First-principles data

HgCd3S4 (Amm2) was studied in PET-MAD-S 1.6+D3(BJ) (machine-learned potential), where its formation energy equals -0.71 eV per atom. HfTaSeTeS2 (Pm) was studied in r2SCAN+rVV10, where its mean distance from S to its 3 nearest neighbours equals 2.502 Å. Within r2SCAN meta-GGA, a neutral Co vacancy (site 2 of 5) in Mn2FeCo5B4 (Cm) (36-atom cell) is found to have a density of states within about 0.4 eV of the Fermi level of 0.489 states/eV per atom, a spin polarisation near the Fermi level of -26.70 %, a net spin moment of the cell of 43.52 μB and a largest spin moment on one atom of 3.033 μB. Within optB88-vdW, a 2D sheet of tetragonal RuS (P4/nmm, no. 129) (1 layer thick) is found to have a work function of 4.95 eV. rhombohedral perovskite LaCuO3 was studied in LDA+U, where its calculated band gap equals 0.00 eV. Within rVV10, the neutral point defect Zr_Hf (next to 4 S) in monoclinic Hf3ZrS7Te (Pm, no. 6) (24 atoms per supercell) is found to have a density of states within about 0.4 eV of the Fermi level of 0.160 states/eV per atom. Within rev-vdW-DF2, the point defect Zr_Mo in rhombohedral MoAl5 (R-3c, no. 167) (1 of 8 replaced) is found to have a density of states within about 0.4 eV of the Fermi level of 0.234 states/eV per atom. SrCaF2 (R-3m) was studied in r2SCAN meta-GGA (remark: doubtful: the average over energy may be far from the value at the Fermi level itself, and can even change the other way), where its density of states within about 0.4 eV of the Fermi level equals 0.290 states/eV per atom.